Q: What does SevenNet-l3i5 (machine-learned potential) give for a RuNiLaGe<sub>2</sub>(100) slab (I-4m2) (slab thickness = 6.1 Å)?
A: The E<sub>surf</sub> is 1.2 J/m^2.

Task: estimate the HSE06 result for an InZnSr<sub>4</sub>(110) slab (P4/mmm) (slab thickness = 5.6 Å) (remark: doubtful: it includes the strain energy of another functional's geometry).
Answer: E<sub>surf</sub> 0.4 J/m^2

Task: estimate the vdW-DF3-opt1 result for an YSbS<sub>3</sub>(010) slab (P2<sub>1</sub>/m) (slab thickness = 10.1 Å) (remark: doubtful: it includes the strain energy of another functional's geometry).
Answer: E<sub>surf</sub> 0.6 J/m^2

Task: estimate the r2SCAN+SOC result for the (10-10) surface of PtB (P-3m1) (8.0 Å film).
Answer: E<sub>surf</sub> 1.6 J/m^2

Task: estimate the LDA result for an ilmenite-type MnNaCl<sub>3</sub>(0001) slab (slab thickness = 12.3 Å) (remark: doubtful: it includes the strain energy of another functional's geometry).
Answer: E<sub>surf</sub> 0.1 J/m^2

Q: What does HSE06 give for an In<sub>4</sub>ScY<sub>2</sub>La(10-10) slab (R-3m) (slab thickness = 7.6 Å) (remark: doubtful: it includes the strain energy of another functional's geometry)?
A: The E<sub>surf</sub> is 1.0 J/m^2.

Q: What does PBEsol give for a Pd<sub>8</sub>SbSe<sub>2</sub>(100) slab (C2/m) (slab thickness = 7.0 Å)?
A: The E<sub>surf</sub> is 0.7 J/m^2.

Q: What does LDA give for a Nb<sub>2</sub>Ta<sub>2</sub>Ti(100) slab (C2/m) (slab thickness = 13.4 Å) (remark: doubtful: it includes the strain energy of another functional's geometry)?
A: The E<sub>surf</sub> is 3.1 J/m^2.

Task: estimate the r2SCAN result for a HfN(11-20) slab (P6<sub>3</sub>/mmc) (slab thickness = 7.9 Å).
Answer: E<sub>surf</sub> 2.6 J/m^2

Task: estimate the HSE06 result for a Ru<sub>4</sub>NbTi<sub>3</sub>(110) slab (P4/mmm) (slab thickness = 8.7 Å) (remark: doubtful: it includes the strain energy of another functional's geometry).
Answer: E<sub>surf</sub> 2.7 J/m^2

Task: estimate the HSEsol result for the (001) surface of CoCu2 (P2/m) (6.2 Å film) (remark: doubtful: it includes the strain energy of another functional's geometry).
Answer: E<sub>surf</sub> 1.8 J/m^2

Q: What does r2SCAN+SOC give for the (101) surface of CaTaGe (P4/nmm) (7.2 Å film) (remark: doubtful: it includes the strain energy of another functional's geometry)?
A: The E<sub>surf</sub> is 1.7 J/m^2.

Task: estimate the HSE06 result for an Ir<sub>2</sub>Zr<sub>2</sub>La(100) slab (I4/mmm) (slab thickness = 6.8 Å) (remark: doubtful: it includes the strain energy of another functional's geometry).
Answer: E<sub>surf</sub> 1.7 J/m^2

Task: estimate the r2SCAN+rVV10 result for the (110) surface of Ir4Co5 (I4/mmm) (11.0 Å film).
Answer: E<sub>surf</sub> 3.0 J/m^2

Task: estimate the r2SCAN+D3(BJ)-ATM+SOC result for an In<sub>2</sub>Y<sub>6</sub>C(111) slab (Fm-3m) (slab thickness = 5.6 Å) (remark: doubtful: it includes the strain energy of another functional's geometry).
Answer: E<sub>surf</sub> 1.2 J/m^2

Q: What does HSE06 give for an AlGa<sub>2</sub>Pd<sub>4</sub>Ca(10-10) slab (R-3m) (slab thickness = 3.7 Å) (remark: doubtful: it includes the strain energy of another functional's geometry)?
A: The E<sub>surf</sub> is 1.2 J/m^2.